Al2Cr3O12 [Pbcn, orthorhombic] by r²SCAN → volume 13.5 Å³ per atom
YScTiO5 [Pnma, orthorhombic] by HSE → calculated least direct gap 5.26 eV, density 4.37 g/cm³, energy above competing phases 49 meV/atom